Calculated properties

Formula  Space group  System  Theory  Remark  Result
IrAl  Pm-3m  Cr migration by the vacancy mechanism, on Ir's site, paired with a vacancy of Ir  r²SCAN  -  chromium Bader net charge in the minimum-energy state 0.37 e; magnetic moment of the chromium atom in the minimum-energy configuration 2.91 Bohr magnetons; relaxation volume in the lowest-energy state -4.5 Å^3; minimum Cr-Al distance in the ground state 2.62 angstrom; minimum Cr-Ir distance in the ground state 2.94 angstrom
Ge(111), with one H on each top Ge atom  -  etch step (*Ge)2GeF2 + H2O(g) → (*Ge)GeF2(OH) + *GeH (H2O breaking the Ge-Ge back bond; once the site has reacted with 1 HF), 1.25 nm² cell  r2SCAN+rVV10  its k-points omit Γ, so the gap may be too wide  theoretical initial thin-slab band gap including surface states 1.55 eV; theoretical gap between the highest occupied and lowest unoccupied levels of the thin slab at the TS, including surface states 1.40 eV; theoretical band gap of the thin slab with adsorbed products, including surface states 1.51 eV
amorphous Ga-Zn oxide (Ga:Zn = 1:2)  -  Zn atom (bonded to 3 O; to 4 O without the defect; 3.26 Å from the defect) at an O vacancy (charge +2; the missing O was bonded to 3 Zn; nearest metals Zn at 1.8 Å, Zn at 1.9 Å, Ga at 3.0 Å, Ga at 3.1 Å and Ga at 3.2 Å)  HSE06 on r2SCAN geometries  such values missed their lab check; a learned potential made the glass; includes a lasting rearrangement of the glass  ⁶⁷Zn quadrupole coupling constant (C_Q) 53.6 MHz
Ga-decorated bcc Mo Σ3(110) twist GB  -  one impurity atom per 0.84 nm²  PBEsol  only its sign in r2SCAN was checked against measurements  change in ideal work of separation per segregant atom, Rice-Wang thermodynamic model, segregant at its most favourable site on either fracture surface (negative if embrittling) -1.11 eV
monoclinic HfO2  -  vacancy–scandium complex (v_O–Sc_Hf), at the O site with 4 Hf neighbors (average distance 2.20 Å), spin moment 0 μB in the -1 charge state and 1 μB in the -2 charge state  r²SCAN  the pair isn't bound at some charges; one charge would lose its carrier to a band; such barriers missed their lab check, and real ones can be far lower  classical electron trapping barrier from configuration-coordinate potential energy curves, defect charge -1 before capture 0.22 eV
GaAl3P4  P-43m  Au on Ga's site, an ordered alloy, with the pure elements as reservoirs  r2SCAN with HSE06 band edges  not checked against measurements  formation energy with the Fermi level at midgap 2.60 eV; q minimizing the formation energy E_f(q) at EF = Eg/2 above the VBM -1 e
aqueous-phase intermediate of Si-N bond breaking in cluster Si(OH)3-NH2 (Si3N4 model) by NH3  -  3 further explicit waters, etchant at 1 mol/L, associative path; at this point: adduct  ωB97M-V/SMD//B3LYP-D4  -  Si-N Wiberg bond order (bond to the leaving group) 0.42; charge of the central Si in Knizia's intrinsic atomic orbital scheme 1.82 e; IAO charge on the leaving N -0.76 e
hexagonal La2O3  P-3m1  Ag on La's site  HSE06  a further charge may be stable; a lower state may be missing  minimum stable charge state -4 e
reaction Al(CH3CH(CH2)CH3)2(dmap)* → Al(CH3CH(CH2)CH3)(dmap)* + CH3CH(CH2)CH3* on Al/Cu-terminated θ-CuAl2(101)  -  dmap: 1-dimethylamino-2-propoxide  RPBE//rev-vdW-DF2  this method puts whole depositions too far uphill  reaction energy with each species adsorbed separately -0.50 eV
HfZrO4  Pc  F on O's site next to La on Hf's site, polar orthorhombic phase, Hf and Zr in alternate (001) planes, charge +1, spin 1/2, on the O site with 1 Hf and 2 Zr at a mean 2.11 Å, about C1 symmetry, nucleus: O with 1 O at 2.07 Å, 2 Hf at 2.20 to 2.25 Å and 2 Zr at 2.21 to 2.35 Å, 2.07 Å from the atom with the most spin  HSE06  a lower, rearranged state exists  ¹⁷O Fermi contact term -72.5 MHz; anisotropic part b of the ¹⁷O hyperfine interaction (A∥ = a_iso + 2b) -66.9 MHz; ¹⁷O quadrupolar coupling constant CQ -6.44 MHz; η 0.27; site spin magnetisation (Voronoi-cell integration) 0.408 electrons; integrated s spin density inside the atomic PAW sphere 0.012 electrons
AlN  -  germanium–beryllium complex (Ge_Al–Be_Al), charge 0, atom: Be with 4 N at 1.80 to 1.92 Å, part of the defect  PBEsol ΔSCF on r2SCAN geometries  such values missed their lab check, which had only other elements  Be 1s BE shift referenced to the beryllium-on-aluminum defect with charge -1 0.55 eV
alpha-quartz SiO2  P3221  F on O's site next to interstitial H, net spin 1 μB at charge +1 and 0 μB at charge 0  HSE06  one charge is never the lowest (negative U); one vibration describes it poorly; from an extrapolated curve; such values missed their lab check  S (q = +1, from the q = 0 geometry) 36